HSE06 gives polar orthorhombic Hf0.75Zr0.25O2 (space group 29) with cation-site Ca at 6.25% and compensating O vacancies on 3.12% of the O sublattice (at zero stress, single quasirandom Hf23Zr7Ca2O62 supercell without domain walls, tensor axes: 1 long axis, 3 along P (P = 0 in fluorite)) (remark: not checked against measurements) a stiffness matrix element C11 of 343 GPa, a stiffness matrix element C22 of 382 GPa, a stiffness matrix element C33 of 387 GPa, a stiffness matrix element C23 of 127 GPa, a stiffness matrix element C13 of 106 GPa and a stiffness matrix element C12 of 135 GPa.

HSE06 gives ZnO (wurtzite), Na content 25% and Al content 25% of cation sites (zero stress, one Zn24Na12Al12O48 special quasirandom structure (SQS), single-domain) (remark: not checked against measurements) a stiffness matrix element C11 of 142 GPa, a stiffness matrix element C12 of 68 GPa, a stiffness matrix element C13 of 64 GPa, a stiffness matrix element C33 of 144 GPa and a stiffness matrix element C44 of 39 GPa.

r²SCAN+rVV10 predicts that wurtzite ZnO with Na on 8.33% of the cation sites and B on 8.33% of the cation sites (stress-free, one quasi-random Zn40Na4B4O48 cell, single domain) (remark: not checked against measurements) has a stiffness matrix element C11 of 167 GPa, a stiffness matrix element C12 of 101 GPa, a stiffness matrix element C13 of 93 GPa, a stiffness matrix element C33 of 175 GPa and a stiffness matrix element C44 of 35 GPa.

HSE06 predicts that wurtzite GaN with Zn on 25% of the cation sites and Sn on 25% of the cation sites (stress-free, one quasi-random Ga24Zn12Sn12N48 cell, single domain) (remark: not checked against measurements) has a stiffness matrix element C11 of 295 GPa, a stiffness matrix element C12 of 118 GPa, a stiffness matrix element C13 of 92 GPa, a stiffness matrix element C33 of 318 GPa and a stiffness matrix element C44 of 78 GPa.

HSE06 predicts that Hf0.75Zr0.25O2:Si (Pca2₁, Si on 3.12% of cation sites) (at zero stress, single quasirandom Hf23Zr8SiO64 supercell without domain walls, tensor axes: 1 long axis, 3 along P (P = 0 in fluorite)) (remark: not checked against measurements) has a stiffness matrix element C11 of 310 GPa, a stiffness matrix element C22 of 392 GPa, a stiffness matrix element C33 of 395 GPa, a stiffness matrix element C23 of 128 GPa, a stiffness matrix element C13 of 83 GPa and a stiffness matrix element C12 of 116 GPa.

r²SCAN+rVV10 gives polar orthorhombic Hf0.5Zr0.5O2 (space group Pca2_1) with 3.12% of the cations replaced by Ca and 3.12% by W (at zero stress, single quasirandom Hf15Zr15CaWO64 supercell without domain walls, tensor axes: 1 long axis, 3 along P (P = 0 in fluorite)) (remark: not checked against measurements) a stiffness matrix element C11 of 359 GPa, a stiffness matrix element C22 of 388 GPa, a stiffness matrix element C33 of 374 GPa, a stiffness matrix element C23 of 125 GPa, a stiffness matrix element C13 of 104 GPa and a stiffness matrix element C12 of 139 GPa.

PBEsol gives polar orthorhombic ZrO2 (space group 29) with cation-site Y at 12.5% and compensating O vacancies on 3.12% of the O sublattice ((001) thin film under 0% epitaxial strain, equal biaxial, one Zr28Y4O62 SQS supercell, single-domain, Cartesian 1 along the longest lattice vector of the polar cell, 3 along +P with fluorite as the zero of polarization) (remark: not checked against measurements; a more distorted form of the stress-free polar phase is lower) a stiffness matrix element C11 of 330 GPa, a stiffness matrix element C22 of 351 GPa, a stiffness matrix element C33 of 363 GPa, a stiffness matrix element C23 of 130 GPa, a stiffness matrix element C13 of 117 GPa and a stiffness matrix element C12 of 140 GPa.